Simulation summary

When a neutral missing copper atom (V_Cu) (next to 4 In and 8 Ni) in Ni5Cu3In4 (P2/m) (24-atom supercell, referenced to the pure elements) is calculated with r2SCAN-L (remark: doubtful: it includes the strain energy of another functional's geometry), the formation energy is 1.0 eV.
When In2PAs (P-6m2) is calculated with r²SCAN, the density of states within about 0.2 eV of the Fermi level is 0.333 states/eV per atom and the mean Fermi velocity is 6.820 10⁵ m/s.
When Sc2S3 (R-3) is calculated with DD-PBE0, the computed widest gap near the Fermi level is 2.284 eV and the computed gap between filled and empty levels is 2.284 eV. Measurements on Sc2S3 (Fddd) find a band gap of 2.8 eV.
When Zn substituting for In (site 1 of 2) in In2Al5As7 (R3m) (1 in 6) is calculated with HSE (remark: doubtful: it includes the strain energy of another functional's geometry), the substitution energy is 0.6 eV.
When Y5Ir2In4 (Pbam) is calculated with r2SCAN+SOC, the density of states within about 0.4 eV of the Fermi level is 0.520 states/eV per atom.
We ran HSE on a (101)-oriented V8Au surface (I4/mmm) (8.7 Å thick) and found that its density of states within about 0.2 eV of the Fermi level is 0.861 states/eV per atom.
We ran HSE on BeAg2SnTeS3 (P1) and found that its computed band gap is 1.8 eV.
When Rb2Li2ThO4 (C2/m) is calculated with r²SCAN, the lattice constant a is 12.78 Å, the lattice constant b is 3.624 Å, the lattice constant c is 6.735 Å and the β of the conventional cell is 111.5 °.
When a neutral Zr vacancy in Zr2PtGe2 (P4/mbm) (30-atom cell, from the pure elements) is calculated with vdW-DF2 (remark: doubtful: it includes the strain energy of another functional's geometry), the formation energy is 0.3 eV.
We ran r²SCAN on orthorhombic perovskite LaGaO3 and found that its formation energy is -3.0 eV/atom.
When a hafnium dopant on a gadolinium site (Hf_Gd) in GdPd2In (Fm-3m) (1/8 substitution) is calculated with BEEF-vdW, the density of states within about 0.4 eV of the Fermi level is 0.649 states/eV per atom, the spin polarisation near the Fermi level is -11.45 %, the net spin moment of the cell is 50.2 μB and the largest spin moment on one atom is 6.803 μB.
When a neutral hafnium-on-iron antisite (Hf_Fe) in Hf2Mn3Fe (R-3m) (supercell size: 24 atoms) is calculated with HSE, the spin polarisation near the Fermi level is -11.80 %, the net spin moment of the cell is 33.87 μB and the largest spin moment on one atom is 3.354 μB.
We ran MS-PBEl on CaMgGe (Pnma) (remark: doubtful: it includes the strain energy of another functional's geometry) and found that its formation energy is -0.6 eV/atom.
When a (010)-oriented Ba2ZnAsSb surface (P21/m) (11.5 Å thick) is calculated with HISS, the computed band gap is 1.3 eV.
We ran r2SCAN+D3(BJ)-ATM+SOC on a neutral missing tantalum atom (V_Ta) (site 2 of 5) in Zr3Ta5C8 (Cm) (48-atom supercell, referenced to the pure elements) (remark: doubtful: it includes the strain energy of another functional's geometry) and found that its formation energy is 5.9 eV.
We ran SevenNet-0 (machine-learned potential) on Pt4Si (P4/nmm) and found that its formation energy is -0.4 eV/atom.
When a film with its surfaces parallel to the (100) planes of Ir2CoZn (thickness ~9 Å, Mn replacing the outermost Co atoms) is calculated with r²SCAN, the magnetic moment is 0.6 μB/atom.
When BaSrPtZn (R3m) is calculated with HSE, the density of states within about 0.2 eV of the Fermi level is 0.503 states/eV per atom.
We ran DFT-LDA on a (010)-oriented BaMgO2 surface (Pnma) (5.2 Å thick) and found that its ionization potential is 3.6 eV.
We ran HSE on Fr4HgP2 (C2/m) and found that its computed band gap is 0.8 eV.
We ran r²SCAN on HfZrIr2W2 (Imm2) and found that its volume is 17 Å³/atom.
We ran r²SCAN on a neutral missing lutetium atom (V_Lu) in LuAuAl (P31m) (supercell size: 27 atoms) and found that its density of states within about 0.4 eV of the Fermi level is 0.495 states/eV per atom.
We ran r2SCAN+SOC on Sc substituting for Zr in YZr2N3 (P-3m1) (1 in 8) and found that its density of states within about 0.4 eV of the Fermi level is 0.258 states/eV per atom.
When a neutral copper-on-cobalt antisite (Cu_Co) in CoAgCu (C2/m) (supercell size: 36 atoms) is calculated with BEEF-vdW, the density of states within about 0.4 eV of the Fermi level is 0.744 states/eV per atom, the spin polarisation near the Fermi level is -54.38 %, the net spin moment of the cell is 17.24 μB and the largest spin moment on one atom is 1.622 μB.